## wurtzite InP [P63mc], zirconium on the indium site
r2SCAN+rVV10 with HSE06 band edges results
remark: further charges may be stable
(+/0) CTL above the VBM: 1.35 eV
donor ionization energy (+/0): 0.13 eV

## C28H16Cu2FeN12 [P-1], O on N's site, site 2i at 0.2 0.79 0.02
HSE06 results
(+/0) CTL above the VBM: 1.91 eV
donor ionization energy (+/0): 0.81 eV

## scheelite-type RbIO4, fluorine on the oxygen site
HSE06 results
remark: further charges may be stable
(+/-) CTL above the VBM: 2.60 eV
(+/-) CTL below the CBM: 1.96 eV

## Al2TeSe2 [I41md], vacancy on the selenium sublattice
r2SCAN+rVV10 with HSE06 band edges results
(2+/0) CTL above the VBM: 0.87 eV
(2+/0) CTL below the CBM: 2.41 eV
acceptor ionization energy (0/-): 2.02 eV
(0/-) CTL below the CBM: 1.26 eV
(-/2-) CTL above the VBM: 2.60 eV
(-/2-) CTL below the CBM: 0.68 eV

## h-BN, complex formed by carbon on the nitrogen site and boron on the nitrogen site
PBE0 results
remark: B_N–C_N(+3) may not be converged
(3+/+) CTL above the VBM: 0.43 eV

## 2H-WSe2 [P63/mmc], selenium divacancy
r2SCAN results
acceptor ionization energy (0/-): 0.89 eV

## Ba3Si4P6 [P21/m], carbon on the phosphorus site, Wyckoff 4f, x = 0.29, y = 0.0, z = 0.18
HSE06 results
(+/-) CTL above the VBM: 0.60 eV
(+/-) CTL below the CBM: 0.48 eV

## chalcopyrite AgGaSe2, thulium on the silver site
r2SCAN+rVV10 with HSE06 band edges results
remark: further charges may be stable; 4f levels left out
(2+/+) CTL above the VBM: 1.38 eV
(2+/+) CTL below the CBM: 0.06 eV
(+/0) CTL above the VBM: 1.42 eV
donor ionization energy (+/0): 0.01 eV